r²SCAN predicts that Rh2LaGeN (space group Cmcm, No. 63) has an electron occupation of the 5d subshell per lanthanum atom of 1.8, a centroid of the occupied La 5d PDOS (E_F = 0) of -2.91 eV, an electron occupation of the 4f subshell per lanthanum atom of 0.2, a centroid of the occupied La 4f PDOS (E_F = 0) of -2.04 eV, an electron occupation of the 4d subshell per rhodium atom of 8.1 and a centroid of the occupied Rh 4d PDOS (E_F = 0) of -2.82 eV.